Calculated properties

Formula; Method; Remark; Static dielectric constant
amorphous Si0.53Mg0.47O0.8N0.49; r2SCAN meta-GGA; a learned potential made the glass; 8.61